## tetragonal Zr5Mn4In [P4/mmm]
r²SCAN results
permittivity at 633 nm (ε1): -2.2
permittivity at 633 nm (ε2): 20